First-principles data

Crystal, Space group, Case, Theory, Remark, E_vac − E_VBM [eV]
RbAlPH, P63mc, "(11-20) surface, 5.9 Å film", DFT-r2SCAN, -, 3.64
CsRbLa₂O₄, "P6̄m2, no. 187", "(112̄0) slab, 5.6 Å thin film", DFT-PBEsol, -, 2.44
YCuO3, Pnma, "(100) surface, 6.2 Å film", HSE12, -, 7.18
MgZnO₂, "P4/nmm, no. 129", "(100) slab, 6.0 Å thin film", DFT-r2SCAN, -, 4.88
Sr₂AlGeP, "P2₁/m, no. 11", "(010) slab, 4.2 Å thin film", DFT-r2SCAN, -, 2.51
WMo₂Se₆, -, sheet, AM05, -, 5.40
Sr₂GeO₄, "Fddd, no. 70", "(010) slab, 13.0 Å thin film", HISS, -, 6.90
RhPoAt, "C2/m, no. 12", "sheet, 2-layer stack", r2SCAN+D3(BJ), -, 4.53
NaSrAs, "F4̄3m, no. 216", "(110) slab, 15.1 Å thin film", DFT-r2SCAN, -, 3.67
BaAgSbSe₃, "P2₁/m, no. 11", "(010) slab, 4.2 Å thin film", DFT-HSE06, -, 5.00
HgGa4As4S, R3m, "(11-20) surface, 8.0 Å film", DFT-PBEsol, -, 5.20
Mn₂SnS₆, "C2/m, no. 12", "sheet, layer count 1", HISS, -, 6.70
PdSeO₃, -, sheet, DFT-HSE06, -, 6.02
BaCaZnAs₂, "Cmc2₁, no. 36", "(110) slab, 8.4 Å thin film", DFT-HSE06, -, 3.33
BaMgF₄, "Cmcm, no. 63", "(010) slab, 21.6 Å thin film", DFT (LDA), -, 8.51
YInGaN3, P21, "(100) surface, 10.6 Å film", DFT-PBEsol, -, 5.76
Sr₂SnS₃, "C2/c, no. 15", "(001) slab, 7.9 Å thin film", optB88-vdW, -, 3.97
In5GaAs2Sb4, C2, "(100) surface, 6.7 Å film", r2SCAN+D3(BJ)-ATM, -, 4.91
TlSe-type InGaSe2, I4/mcm, "(100) surface, 4.0 Å film", DFT-PBEsol, -, 5.34
GeSi4, I41/amd, "(001) surface, 13.7 Å film, hydrogen-capped", MS1, -, 5.12
Be₂Zn₃SSe₄, "I4̄m2, no. 119", "(100) slab, 3.8 Å thin film", DFT-HSE06, -, 6.13
Cs₂SnBr₄I₂, "I4/mmm, no. 139", "(100) slab, 15.9 Å thin film", DFT-HSE06, -, 7.00
Pb₅STe₄, "C2/m, no. 12", "(010) slab, 6.7 Å thin film", HSEsol+SOC, -, 4.67
Cd2STe, Pmn21, "(100) surface, 10.9 Å film", DFT-PBEsol, -, 5.57
NaNiO2, Pmmn, "(100) surface, 7.0 Å film", DFT-HSE06, -, 4.69
MgZn4Se4Te, Imm2, "(010) surface, 8.2 Å film", DFT-PBEsol, -, 5.46
SrAlSiH, "P3m1, no. 156", "(112̄0) slab, 16.8 Å thin film", HLE17, -, 4.77
Te2As2S, R-3m, "sheet, 1 layer", DFT (LDA), -, 5.01
HfZrN₂O, "I4mm, no. 107", "(100) slab, 8.0 Å thin film", r2SCAN+SOC, -, 4.92
HfSiO4, I41/amd, "(110) surface, 9.3 Å film", DFT-r2SCAN, -, 8.24
ZrSn2S2Se4, Cm, "sheet, 2 layers", rVV10, doubtful, 6.17
Cu₂GeS₃, "Imm2, no. 44", "(100) slab, 7.5 Å thin film", DFT-PBEsol, -, 5.17